Simulation summary

r2SCAN+U predicts that Fe2S2O8F3 in P-1 has an average volume per atom of 14 Å^3/atom.

r²SCAN predicts that IrAg2LiF6 in R-3 has an average volume per atom of 12 Å^3/atom.

r²SCAN predicts that BiZnThN in P4/nmm has an average volume per atom of 22 Å^3/atom.

PBE+D3 gives SiNH6I in P2_1/m an average volume per atom of 13 Å^3/atom.

r²SCAN predicts that Zr2CaLiF11 in P1 has an average volume per atom of 14 Å^3/atom.

GGA-PBE predicts that Ag3TlSe2 in P-3m1 has an average volume per atom of 30 Å^3/atom.

r²SCAN gives Pb2TlKS3 in Pm an average volume per atom of 31 Å^3/atom.

r2SCAN+rVV10 predicts that H3O5KS in Pna2_1 has an average volume per atom of 11 Å^3/atom.